DFT results

MgCdSi2As4 (Aem2) / HSE06 / calculated band gap 0.2 eV
KLiMg3O4 (Cm, monoclinic) / PBEsol / calculated band gap 3.3 eV
Ba6Mo2N6O (R-3, rhombohedral) / PBEsol / calculated band gap 0.6 eV
K2GeCl6 (I4/m) / LDA / calculated band gap 1.8 eV
CH2ClI (Pna21, orthorhombic), at a pressure of 4 GPa / HSE06+D3(BJ) / calculated band gap 4.0 eV
TaNi2Pd (Pmmn, orthorhombic) / PBEsol+DMFT / calculated band gap 0.0 eV
SiO2 (P21/c), -1.5% biaxial strain in the (100) plane / rev-vdW-DF2 / calculated band gap 6.3 eV [expt.: unstrained SiO2 (α-quartz, P3121): band gap = 8.9 eV]
LuOF (lutetium oxyfluoride) (R-3m, rhombohedral), at the lattice parameters of DyOF / HISS / calculated band gap 7.4 eV
Ir4Mg3Si (I4/mmm), on the lattice of Ir4Zn3Si / HSE06 / calculated band gap 0.0 eV
ScHfAu4Si2 (Amm2, orthorhombic), (001) plane strained biaxially by -2.4% / HSE12s+SOC / calculated band gap 0.0 eV
ordered AlAs0.25Sb0.75 (I-42m, tetragonal) / PBEsol / calculated band gap 1.0 eV
YScIn2N4 (I-4m2, tetragonal), at the lattice parameters of YScGa2N4 / HSE06 / calculated band gap 2.5 eV
FeIr3 (Pm-3m, cubic) / HSE03 / calculated band gap 0.0 eV
Sr2PtNiO6 (R-3, rhombohedral), (11-20) plane strained biaxially by -1% / r2SCAN (remark: doubtful: the gap is so narrow that the bands may be crossed or inverted) / calculated band gap 0.1 eV
Ta6SiC2 (P-6, hexagonal) / LDA / calculated band gap 0.0 eV
C50H56F4N4S2 (P-1, triclinic) / HSE06+D3(BJ) / calculated band gap 0.7 eV